DFT results

Crystal & Symmetry & Case & Functional & Remark & Result \\
\hline
HZO & Pc, no. 7 & Ta at the Hf position next to a H interstitial (Ta$_{\mathrm{Hf}}$–H$_{\mathrm{i}}$), net spin 1 μB at charge +1 and 0 μB at charge 0, in a metastable form at charge +1 & r2SCAN & one charge is never the lowest (negative U); such values missed their lab check & energy released on relaxing charge state +1 from the equilibrium geometry of charge state 0 to its own 2.04 eV \\
magnesia & - & Ga at the Mg position (Ga$_{\mathrm{Mg}}$), net spin 0 μB at charge +1 and 1 μB at charge 0 & HISS & one charge is never the lowest (negative U); such values missed their lab check & energy released on relaxing charge state +1 from the equilibrium geometry of charge state 0 to its own 2.06 eV; electron–phonon coupling strength (Huang–Rhys factor) in charge state +1, from the geometry of charge state 0 27; effective phonon energy ħΩ in charge state +1, along the +1/0 configuration coordinate 73 meV; effective phonon energy ħΩ in charge state 0, along the +1/0 configuration coordinate 68 meV; emission linewidth at 0 K for hole capture by the 0 charge state 0.89 eV \\
4H-silicon carbide & - & N at the C position next to the C vacancy (N$_{\mathrm{C}}$–V$_{\mathrm{C}}$), on the hexagonal site of C and the quasi-cubic site of C, net spin 1 μB at charge +2 and 0 μB at charge +1 & r2SCAN & a lower electronic state was found; the pair isn't bound at some charges; such values missed their lab check & energy released on relaxing charge state +2 from the equilibrium geometry of charge state +1 to its own 0.69 eV; electron–phonon coupling strength (Huang–Rhys factor) in charge state +2, from the geometry of charge state +1 20; effective phonon energy ħΩ in charge state +2, along the +2/+1 configuration coordinate 31 meV; energy released on relaxing charge state +1 from the equilibrium geometry of charge state +2 to its own 0.68 eV; electron–phonon coupling strength (Huang–Rhys factor) in charge state +1, from the geometry of charge state +2 17; effective phonon energy ħΩ in charge state +1, along the +2/+1 configuration coordinate 37 meV \\
theta-Al2O3 & C2/m & N on O's site, on the O site with 3 Al neighbours at a mean 1.83 Å, net spin 1 μB at charge +2 and 0 μB at charge +1, in a metastable form at charge +1 & r2SCAN & from an extrapolated curve; such values missed their lab check & energy released on relaxing charge state +2 from the equilibrium geometry of charge state +1 to its own 1.94 eV; electron–phonon coupling strength (Huang–Rhys factor) in charge state +2, from the geometry of charge state +1 36 \\
zinc-blende SiGe & - & P at the Ge position next to the Si vacancy (P$_{\mathrm{Ge}}$–V$_{\mathrm{Si}}$), an ordered alloy, net spin 1 μB at charge 0 and 2 μB at charge -1 & r2SCAN & the spin is unsure; such values missed their lab check & energy released on relaxing charge state 0 from the equilibrium geometry of charge state -1 to its own 0.06 eV; electron–phonon coupling strength (Huang–Rhys factor) in charge state 0, from the geometry of charge state -1 7.1; effective phonon energy ħΩ in charge state 0, along the 0/-1 configuration coordinate 9 meV; energy released on relaxing charge state -1 from the equilibrium geometry of charge state 0 to its own 0.11 eV; electron–phonon coupling strength (Huang–Rhys factor) in charge state -1, from the geometry of charge state 0 11; effective phonon energy ħΩ in charge state -1, along the 0/-1 configuration coordinate 10 meV \\
rutile germania & - & O vacancy (V$_{\mathrm{O}}$), net spin 0 μB at charge +2 and 1 μB at charge +1 & DD-r2SCAN & one charge is never the lowest (negative U); such values missed their lab check & energy released on relaxing charge state +2 from the equilibrium geometry of charge state +1 to its own 1.49 eV; electron–phonon coupling strength (Huang–Rhys factor) in charge state +2, from the geometry of charge state +1 32; effective phonon energy ħΩ in charge state +2, along the +2/+1 configuration coordinate 41 meV; effective phonon energy ħΩ in charge state +1, along the +2/+1 configuration coordinate 45 meV; emission linewidth at 0 K for hole capture by the +1 charge state 0.66 eV \\
tetragonal rutile stannic oxide & - & Ga at the Sn position (Ga$_{\mathrm{Sn}}$), net spin 2 μB at charge +1 and 1 μB at charge 0, in a metastable form at charge 0 & HISS & such values missed their lab check & energy released on relaxing charge state +1 from the equilibrium geometry of charge state 0 to its own 1.44 eV; electron–phonon coupling strength (Huang–Rhys factor) in charge state +1, from the geometry of charge state 0 46; effective phonon energy ħΩ in charge state +1, along the +1/0 configuration coordinate 27 meV; energy released on relaxing charge state 0 from the equilibrium geometry of charge state +1 to its own 1.50 eV; electron–phonon coupling strength (Huang–Rhys factor) in charge state 0, from the geometry of charge state +1 44; effective phonon energy ħΩ in charge state 0, along the +1/0 configuration coordinate 30 meV \\
aluminum nitride & - & Cl at the N position (Cl$_{\mathrm{N}}$), net spin 0 μB at charge 0 and 1 μB at charge -1 & r2SCAN & such values missed their lab check & energy released on relaxing charge state 0 from the equilibrium geometry of charge state -1 to its own 0.76 eV; electron–phonon coupling strength (Huang–Rhys factor) in charge state 0, from the geometry of charge state -1 14; effective phonon energy ħΩ in charge state 0, along the 0/-1 configuration coordinate 46 meV; energy released on relaxing charge state -1 from the equilibrium geometry of charge state 0 to its own 0.69 eV; electron–phonon coupling strength (Huang–Rhys factor) in charge state -1, from the geometry of charge state 0 12; effective phonon energy ħΩ in charge state -1, along the 0/-1 configuration coordinate 47 meV \\